1. Nb3Ir4Zn [#123], Ru(Ir) (next to 4 Ir and 8 Nb), 1 of 16 replaced: SevenNet-0 (machine-learned potential) (remark: doubtful: it relaxed to a cell whose proportions differ from the given one's by over 8%) substitution energy 0.71 eV
2. NaCu3ZrSe2S2 [#35]: hybrid DFT (HSE06) (remark: doubtful: the cell is unstable against strain in DFT) bulk modulus 40 GPa
3. Ta2NbGe2 [P4/mbm]: SevenNet-0 (machine-learned potential) bulk modulus 160 GPa
4. α-cristobalite BeF2 [P41212], (001) surface, 5.0 Å film: DFT (r2SCAN) surface energy 0.85 J/m2
5. Ba2SrV2O8 [#166], neutral Va(O) (2-fold site), relative to the pure elements, supercell of 26 atoms: rSCAN (remark: doubtful: it includes the strain energy of another functional's geometry) defect formation energy 5.36 eV
6. Mg3WRh4(100) surface [#139], 6.5 Å thin film: WC (remark: doubtful: it includes the strain energy of another functional's geometry) surface energy 2.07 J/m2
7. Tl2ZrSe3(010) surface [#11], 6.0 Å thin film: DFT-PBEsol calculated band gap 1.19 eV
8. La2Ni2Au(100) surface [#65], 7.8 Å thin film: DFT-PBEsol density of states within about 0.2 eV of the Fermi level 0.809 states/eV per atom
9. V2CoRu [#123]: DFT-PBEsol volume 12.5 Å³/atom
10. BaPtAl2 [#63]: hybrid DFT (HSE06) (remark: doubtful: it includes the strain energy of another functional's geometry) energy of formation -0.87 eV/atom
11. MnFe5Ni6 [#123]: r2SCAN+rVV10 density of states within about 0.4 eV of the Fermi level 0.637 states/eV per atom, spin polarisation near the Fermi level -54.63 %, largest spin moment on one atom 3.649 μB
12. SnS2 (tin disulfide) [#205]: DFT-PBEsol volume 20.8 Å³/atom
13. paramontroseite vanadium dioxide [#62]: DFT (r2SCAN) density of states within about 0.4 eV of the Fermi level 0.416 states/eV per atom, spin polarisation near the Fermi level 99.93 %, largest spin moment on one atom 0.921 μB
14. Ru2Rh3CoAl6 [#139], neutral Co(Rh) (site 1 of 2), relative to the pure elements, supercell of 24 atoms: DFT (r2SCAN) defect formation energy 1.41 eV
15. Pb4CdS5(110) surface [#79], 12.9 Å thin film: TM (remark: doubtful: it includes the strain energy of another functional's geometry) surface energy 0.36 J/m2
16. ZrMoN2 [R-3], neutral Zr vacancy (site 2 of 2), 48-atom cell: DFT-PBEsol density of states within about 0.4 eV of the Fermi level 0.341 states/eV per atom